Computed values

| Formula | Case | Method | Result |
|---|---|---|---|
| free pair of neutral magnesium and iridium atoms | unrestricted formalism, lowest electronic state obtained | scalar-relativistic r2SCAN | mean-square total spin ⟨S²⟩ at a distance of 2 Å 1.04; mean-square total spin ⟨S²⟩ at a distance of 2.2 Å 3.78 |
| free pair of neutral bromine and cesium atoms | unrestricted formalism, lowest electronic state obtained | scalar-relativistic r2SCAN | mean-square total spin ⟨S²⟩ at a distance of 2.2 Å 0.00; mean-square total spin ⟨S²⟩ at a distance of 2.4 Å 0.00; mean-square total spin ⟨S²⟩ at a distance of 2.6 Å 0.00 |
| an isolated pair of neutral Co and W atoms | lowest electronic state found, spin-unrestricted | scalar-relativistic r2SCAN | mean-square total spin ⟨S²⟩ at a distance of 0.3 Å 3.76; mean-square total spin ⟨S²⟩ at a distance of 0.35 Å 3.76; mean-square total spin ⟨S²⟩ at a distance of 0.4 Å 0.76; mean-square total spin ⟨S²⟩ at a distance of 0.45 Å 3.76; mean-square total spin ⟨S²⟩ at a distance of 0.5 Å 3.76; mean-square total spin ⟨S²⟩ at a distance of 0.6 Å 8.75 |
| free pair of neutral cesium and lead atoms | unrestricted formalism, lowest electronic state obtained | scalar-relativistic r2SCAN | mean-square total spin ⟨S²⟩ at a distance of 1.5 Å 0.76; mean-square total spin ⟨S²⟩ at a distance of 1.6 Å 0.76; mean-square total spin ⟨S²⟩ at a distance of 1.8 Å 0.76; mean-square total spin ⟨S²⟩ at a distance of 2 Å 0.76; mean-square total spin ⟨S²⟩ at a distance of 2.2 Å 0.75; mean-square total spin ⟨S²⟩ at a distance of 2.4 Å 0.75 |
| free pair of neutral palladium and tantalum atoms | unrestricted formalism, lowest electronic state obtained | scalar-relativistic r2SCAN | mean-square total spin ⟨S²⟩ at a distance of 1.5 Å 3.77; mean-square total spin ⟨S²⟩ at a distance of 1.6 Å 3.78; mean-square total spin ⟨S²⟩ at a distance of 1.8 Å 3.79; mean-square total spin ⟨S²⟩ at a distance of 2 Å 3.79; mean-square total spin ⟨S²⟩ at a distance of 2.2 Å 3.78 |
| free pair of neutral helium and indium atoms | unrestricted formalism, lowest electronic state obtained | scalar-relativistic r2SCAN | mean-square total spin ⟨S²⟩ at a distance of 0.07 Å 3.75; mean-square total spin ⟨S²⟩ at a distance of 0.1 Å 3.75; mean-square total spin ⟨S²⟩ at a distance of 0.125 Å 3.75; mean-square total spin ⟨S²⟩ at a distance of 0.15 Å 3.75; mean-square total spin ⟨S²⟩ at a distance of 0.2 Å 3.75; mean-square total spin ⟨S²⟩ at a distance of 0.25 Å 3.75 |
| free pair of neutral helium and copper atoms | unrestricted formalism, lowest electronic state obtained | scalar-relativistic r2SCAN | mean-square total spin ⟨S²⟩ at a distance of 1.2 Å 0.75; mean-square total spin ⟨S²⟩ at a distance of 1.3 Å 0.75; mean-square total spin ⟨S²⟩ at a distance of 1.4 Å 0.75; mean-square total spin ⟨S²⟩ at a distance of 1.5 Å 0.75; mean-square total spin ⟨S²⟩ at a distance of 1.6 Å 0.75; mean-square total spin ⟨S²⟩ at a distance of 1.8 Å 0.75 |
| free pair of neutral ruthenium and iridium atoms | unrestricted formalism, lowest electronic state obtained | scalar-relativistic r2SCAN | mean-square total spin ⟨S²⟩ at a distance of 0.4 Å 3.82; mean-square total spin ⟨S²⟩ at a distance of 0.45 Å 3.76; mean-square total spin ⟨S²⟩ at a distance of 0.5 Å 3.76; mean-square total spin ⟨S²⟩ at a distance of 0.6 Å 8.75; mean-square total spin ⟨S²⟩ at a distance of 0.7 Å 8.75; mean-square total spin ⟨S²⟩ at a distance of 0.8 Å 8.76 |
| free pair of neutral helium and manganese atoms | unrestricted formalism, lowest electronic state obtained | scalar-relativistic r2SCAN | mean-square total spin ⟨S²⟩ at a distance of 2 Å 8.78; mean-square total spin ⟨S²⟩ at a distance of 2.2 Å 8.78; mean-square total spin ⟨S²⟩ at a distance of 2.4 Å 8.78; mean-square total spin ⟨S²⟩ at a distance of 2.6 Å 8.78; mean-square total spin ⟨S²⟩ at a distance of 2.8 Å 8.78; mean-square total spin ⟨S²⟩ at a distance of 3 Å 8.78 |
| free pair of neutral oxygen and lutetium atoms | unrestricted formalism, lowest electronic state obtained | scalar-relativistic r2SCAN | mean-square total spin ⟨S²⟩ at a distance of 0.2 Å 0.75; mean-square total spin ⟨S²⟩ at a distance of 0.25 Å 0.75; mean-square total spin ⟨S²⟩ at a distance of 0.3 Å 0.75; mean-square total spin ⟨S²⟩ at a distance of 0.35 Å 0.75; mean-square total spin ⟨S²⟩ at a distance of 0.4 Å 3.76; mean-square total spin ⟨S²⟩ at a distance of 0.45 Å 3.75 |
| free pair of neutral lithium and krypton atoms | unrestricted formalism, lowest electronic state obtained | scalar-relativistic r2SCAN | mean-square total spin ⟨S²⟩ at a distance of 0.8 Å 0.75; mean-square total spin ⟨S²⟩ at a distance of 0.9 Å 0.75; mean-square total spin ⟨S²⟩ at a distance of 1 Å 0.75; mean-square total spin ⟨S²⟩ at a distance of 1.1 Å 0.75; mean-square total spin ⟨S²⟩ at a distance of 1.2 Å 0.75; mean-square total spin ⟨S²⟩ at a distance of 1.3 Å 0.75 |
| free pair of neutral hydrogen and strontium atoms | unrestricted formalism, lowest electronic state obtained | scalar-relativistic r2SCAN | mean-square total spin ⟨S²⟩ at a distance of 1.2 Å 0.75; mean-square total spin ⟨S²⟩ at a distance of 1.3 Å 0.75; mean-square total spin ⟨S²⟩ at a distance of 1.4 Å 0.75; mean-square total spin ⟨S²⟩ at a distance of 1.5 Å 0.75; mean-square total spin ⟨S²⟩ at a distance of 1.6 Å 0.75 |
| free pair of neutral lithium and rhodium atoms | unrestricted formalism, lowest electronic state obtained | scalar-relativistic r2SCAN | mean-square total spin ⟨S²⟩ at a distance of 1.4 Å 0.00; mean-square total spin ⟨S²⟩ at a distance of 1.5 Å 2.00; mean-square total spin ⟨S²⟩ at a distance of 1.6 Å 2.00; mean-square total spin ⟨S²⟩ at a distance of 1.8 Å 2.02; mean-square total spin ⟨S²⟩ at a distance of 2 Å 2.01 |
| free pair of neutral lithium and calcium atoms | unrestricted formalism, lowest electronic state obtained | scalar-relativistic r2SCAN | mean-square total spin ⟨S²⟩ at a distance of 0.3 Å 3.75; mean-square total spin ⟨S²⟩ at a distance of 0.35 Å 3.75; mean-square total spin ⟨S²⟩ at a distance of 0.4 Å 3.75; mean-square total spin ⟨S²⟩ at a distance of 0.45 Å 3.75; mean-square total spin ⟨S²⟩ at a distance of 0.5 Å 3.75; mean-square total spin ⟨S²⟩ at a distance of 0.6 Å 3.75 |
| free pair of neutral oxygen and iridium atoms | unrestricted formalism, lowest electronic state obtained | scalar-relativistic r2SCAN | mean-square total spin ⟨S²⟩ at a distance of 0.2 Å 0.76; mean-square total spin ⟨S²⟩ at a distance of 0.25 Å 0.76; mean-square total spin ⟨S²⟩ at a distance of 0.3 Å 0.76; mean-square total spin ⟨S²⟩ at a distance of 0.35 Å 3.75; mean-square total spin ⟨S²⟩ at a distance of 0.4 Å 3.76; mean-square total spin ⟨S²⟩ at a distance of 0.45 Å 3.76 |
| an isolated pair of neutral Co and Sr atoms | lowest electronic state found, spin-unrestricted | scalar-relativistic r2SCAN | mean-square total spin ⟨S²⟩ at a distance of 0.25 Å 0.76; mean-square total spin ⟨S²⟩ at a distance of 0.3 Å 0.76; mean-square total spin ⟨S²⟩ at a distance of 0.35 Å 0.76; mean-square total spin ⟨S²⟩ at a distance of 0.4 Å 3.76; mean-square total spin ⟨S²⟩ at a distance of 0.45 Å 3.75; mean-square total spin ⟨S²⟩ at a distance of 0.5 Å 0.81 |
| free pair of neutral iron and xenon atoms | unrestricted formalism, lowest electronic state obtained | scalar-relativistic r2SCAN | mean-square total spin ⟨S²⟩ at a distance of 0.7 Å 0.00; mean-square total spin ⟨S²⟩ at a distance of 0.8 Å 0.00; mean-square total spin ⟨S²⟩ at a distance of 0.9 Å 0.00; mean-square total spin ⟨S²⟩ at a distance of 1 Å 0.00; mean-square total spin ⟨S²⟩ at a distance of 1.1 Å 0.00; mean-square total spin ⟨S²⟩ at a distance of 1.2 Å 2.01 |
| free pair of neutral helium and lanthanum atoms | unrestricted formalism, lowest electronic state obtained | scalar-relativistic r2SCAN | mean-square total spin ⟨S²⟩ at a distance of 1.4 Å 3.76; mean-square total spin ⟨S²⟩ at a distance of 1.5 Å 3.76; mean-square total spin ⟨S²⟩ at a distance of 1.6 Å 3.75; mean-square total spin ⟨S²⟩ at a distance of 1.8 Å 3.75; mean-square total spin ⟨S²⟩ at a distance of 2 Å 3.75; mean-square total spin ⟨S²⟩ at a distance of 2.2 Å 3.75 |
| free pair of neutral neon and hafnium atoms | unrestricted formalism, lowest electronic state obtained | scalar-relativistic r2SCAN | mean-square total spin ⟨S²⟩ at a distance of 1.2 Å 1.01; mean-square total spin ⟨S²⟩ at a distance of 1.3 Å 1.01; mean-square total spin ⟨S²⟩ at a distance of 1.4 Å 1.01; mean-square total spin ⟨S²⟩ at a distance of 1.5 Å 1.01; mean-square total spin ⟨S²⟩ at a distance of 1.6 Å 1.01; mean-square total spin ⟨S²⟩ at a distance of 1.8 Å 2.18 |
| free pair of neutral germanium and thallium atoms | unrestricted formalism, lowest electronic state obtained | scalar-relativistic r2SCAN | mean-square total spin ⟨S²⟩ at a distance of 0.8 Å 0.75; mean-square total spin ⟨S²⟩ at a distance of 0.9 Å 0.75; mean-square total spin ⟨S²⟩ at a distance of 1 Å 0.76; mean-square total spin ⟨S²⟩ at a distance of 1.1 Å 0.76; mean-square total spin ⟨S²⟩ at a distance of 1.2 Å 0.76; mean-square total spin ⟨S²⟩ at a distance of 1.3 Å 0.76 |
| free pair of neutral gallium and lutetium atoms | unrestricted formalism, lowest electronic state obtained | scalar-relativistic r2SCAN | mean-square total spin ⟨S²⟩ at a distance of 0.8 Å 6.01; mean-square total spin ⟨S²⟩ at a distance of 0.9 Å 2.01; mean-square total spin ⟨S²⟩ at a distance of 1 Å 0.00; mean-square total spin ⟨S²⟩ at a distance of 1.1 Å 0.00; mean-square total spin ⟨S²⟩ at a distance of 1.2 Å 0.00; mean-square total spin ⟨S²⟩ at a distance of 1.3 Å 0.00 |
| free pair of neutral titanium and bismuth atoms | unrestricted formalism, lowest electronic state obtained | scalar-relativistic r2SCAN | mean-square total spin ⟨S²⟩ at a distance of 0.7 Å 0.76; mean-square total spin ⟨S²⟩ at a distance of 0.8 Å 0.76; mean-square total spin ⟨S²⟩ at a distance of 0.9 Å 0.75; mean-square total spin ⟨S²⟩ at a distance of 1 Å 0.75; mean-square total spin ⟨S²⟩ at a distance of 1.1 Å 0.75; mean-square total spin ⟨S²⟩ at a distance of 1.2 Å 3.79 |
| free pair of neutral aluminum and tantalum atoms | unrestricted formalism, lowest electronic state obtained | scalar-relativistic r2SCAN | mean-square total spin ⟨S²⟩ at a distance of 2 Å 6.07; mean-square total spin ⟨S²⟩ at a distance of 2.2 Å 12.01; mean-square total spin ⟨S²⟩ at a distance of 2.4 Å 12.01 |
| free pair of neutral fluorine and lutetium atoms | unrestricted formalism, lowest electronic state obtained | scalar-relativistic r2SCAN | mean-square total spin ⟨S²⟩ at a distance of 1.1 Å 0.00; mean-square total spin ⟨S²⟩ at a distance of 1.2 Å 0.00; mean-square total spin ⟨S²⟩ at a distance of 1.3 Å 0.00; mean-square total spin ⟨S²⟩ at a distance of 1.4 Å 0.00; mean-square total spin ⟨S²⟩ at a distance of 1.5 Å 0.00; mean-square total spin ⟨S²⟩ at a distance of 1.6 Å 0.00 |